formula & space group & case & theory & remark & result \\
\hline
Ni3Ru7 & Amm2 & +1.6% equibiaxial strain in (100), other strain components zero & PET-OMat-S (machine-learned potential) & - & strain energy per atom 12.11 meV/atom; mean biaxial stress (tension positive) 8.957 GPa \\
Ga3AlP4 & R3m & -1.2% biaxial strain in the (0001) plane & SevenNet-0 (machine-learned potential) & - & strain energy per atom 2.380 meV/atom; mean biaxial stress (tension positive) -1.546 GPa \\
ordered Hf0.625Zr0.375N & Cm & ε_[010] = -1%, uniaxial & PET-OMAD-S (machine-learned potential) & - & strain energy per atom 1.121 meV/atom; stress along the uniaxial loading direction (positive for tension) -3.178 GPa \\
NiPtMn6N2 & P4/mmm & -2.4% (001) biaxial strain & DFT (LDA) & doubtful & strain energy per atom 28.98 meV/atom \\
Au2P3 & C2/m & +1.6% uniaxial strain along [010] & LAK & - & strain energy per atom 1.657 meV/atom; stress along the uniaxial loading direction (positive for tension) 1.706 GPa \\
Ni3CoSi8 & Cmmm & +1% (001) biaxial strain & MACE-MPA-0 (machine-learned potential) & - & strain energy per atom 2.100 meV/atom; mean biaxial stress (tension positive) 2.466 GPa \\
NbYO4 & I-4m2 & -1.2% (100) biaxial strain & MACE-MPA-0 (machine-learned potential) & - & strain energy per atom 3.456 meV/atom; mean biaxial stress (tension positive) -3.092 GPa \\
ordered Si0.5Ge0.5 & R-3m & +0.75% (0001) biaxial strain & MACE-MPA-0 (machine-learned potential) & - & strain energy per atom 1.353 meV/atom; mean biaxial stress (tension positive) 1.313 GPa \\
W2Mo & Cmme & +3.6% biaxial strain in the (001) plane & EAM (force field) & - & strain energy per atom 59.50 meV/atom; mean biaxial stress (tension positive) 15.55 GPa \\
ZB InP & - & under +2.4% shear between [110] and [001] & Vashishta (force field) & - & strain energy per atom 1.682 meV/atom; shear stress τ 0.888 GPa \\
MgSn5O6 & P4mm & +1.6% biaxial strain in the (001) plane & SevenNet-0+D3(BJ) (machine-learned potential) & - & strain energy per atom 4.018 meV/atom; mean biaxial stress (tension positive) 2.223 GPa \\
Ti2ZrN3 & I4/mmm & ε_[100] = -4.5%, uniaxial & MACE-MPA-0 (machine-learned potential) & - & strain energy per atom 23.75 meV/atom; stress along the uniaxial loading direction (positive for tension) -16.21 GPa \\
Cs2SiF6 & Fm-3m & ε_[111] = -1%, uniaxial & PET-MAD-S 1.6 (machine-learned potential) & - & strain energy per atom 0.110 meV/atom; stress along the uniaxial loading direction (positive for tension) -0.195 GPa \\
Al2GaInP4 & R3m & -1% (0001) biaxial strain & DFT-PBEsol & - & strain energy per atom 2.352 meV/atom; mean biaxial stress (tension positive) -1.771 GPa \\
HfTiO4 & C2/m & -0.8% biaxial strain in the (001) plane & DFT-PBEsol & - & strain energy per atom 1.605 meV/atom; mean biaxial stress (tension positive) -2.318 GPa \\
Ta2Nb4AsP5 & Cm & +1% uniaxial strain along [010] & PET-MAD-S 1.6 (machine-learned potential) & - & strain energy per atom 1.074 meV/atom; stress along the uniaxial loading direction (positive for tension) 2.147 GPa \\
CuLaOSe & P4/nmm & -0.8% (001) biaxial strain & DFT-PBEsol & - & strain energy per atom 1.195 meV/atom; mean biaxial stress (tension positive) -1.277 GPa \\
Hg2ZnTe3 & C2 & +2% biaxial strain in the (001) plane, other dimensions held & DFT-PBE & - & strain energy per atom 3.067 meV/atom; mean biaxial stress (tension positive) 0.766 GPa \\
ordered Hf0.75Zr0.25O2 & P-4m2 & -1% (100) biaxial strain & DFT-PBE & - & strain energy per atom 2.122 meV/atom; mean biaxial stress (tension positive) -2.807 GPa \\
MgZnO2 & P3m1 & +3.6% biaxial strain in the (0001) plane & MACE-MPA-0+D3(BJ) (machine-learned potential) & - & strain energy per atom 17.32 meV/atom; mean biaxial stress (tension positive) 5.966 GPa \\
ordered Sn0.25Si0.75 & P-4m2 & +2% (110) biaxial strain & GFN1-xTB (tight binding) & - & strain energy per atom 6.162 meV/atom; mean biaxial stress (tension positive) 2.018 GPa \\
In2PAs & I-42d & +0.5% uniaxial strain along [001] & GFN1-xTB (tight binding) & - & strain energy per atom 0.080 meV/atom; stress along the uniaxial loading direction (positive for tension) 0.184 GPa \\
NaLiNb2O6 & R3 & +2% biaxial strain in the (11-20) plane & DFT-PBEsol & - & strain energy per atom 5.389 meV/atom; mean biaxial stress (tension positive) 3.799 GPa \\
W3MoO12 & Pmm2 & +1.2% uniaxial strain along [010] & DFT-PBE & - & strain energy per atom 1.288 meV/atom; stress along the uniaxial loading direction (positive for tension) 2.523 GPa \\
ordered Hf0.5Zr0.5O2 & Pmmn & under +6.75% shear between [100] and [001] & DFT-PBEsol & - & strain energy per atom 4.452 meV/atom; shear stress τ 1.795 GPa \\
L12 Au3Pt & - & ε_[111] = +0.5%, uniaxial & DFT-PBEsol & - & strain energy per atom 0.149 meV/atom; stress along the uniaxial loading direction (positive for tension) 0.601 GPa \\
ordered Ge0.5Si2.5N4 & Pm & -0.75% (001) biaxial strain & PET-OMat-S (machine-learned potential) & - & strain energy per atom 1.669 meV/atom; mean biaxial stress (tension positive) -3.277 GPa \\
delta-WN & P-6m2 & +2% (0001) biaxial strain & PET-MAD-S 1.6 (machine-learned potential) & - & strain energy per atom 12.47 meV/atom; mean biaxial stress (tension positive) 9.480 GPa \\
AuLa & Cmcm & under +2.25% shear between [100] and [001] & PET-OMAD-S (machine-learned potential) & doubtful: it relaxed to a cell whose proportions differ from the given one's by over 8% & strain energy per atom 0.940 meV/atom; shear stress τ 0.494 GPa \\
Si4GeC3 & P-43m & -3% (001) biaxial strain & PET-MAD-S 1.6 (machine-learned potential) & - & strain energy per atom 24.60 meV/atom; mean biaxial stress (tension positive) -10.83 GPa \\
Al4P2AsSb & Cm & ε_[010] = -1.5%, uniaxial & PET-OMAD-S (machine-learned potential) & - & strain energy per atom 1.419 meV/atom; stress along the uniaxial loading direction (positive for tension) -1.293 GPa \\
NbTa2Si6 & C222 & +1.6% equibiaxial strain in (100), other strain components zero & PET-OMat-S (machine-learned potential) & - & strain energy per atom 10.42 meV/atom; mean biaxial stress (tension positive) 6.803 GPa \\